HSE06 predicts that HfLiAu3Hg (Cm) (remark: doubtful: the cell and its end members may not have kept one structure) has an E$_{mix}$ (ref. HfAu$_{4}$Hg and HfLi$_{4}$Hg, both C2/m) of -137.5 meV/atom.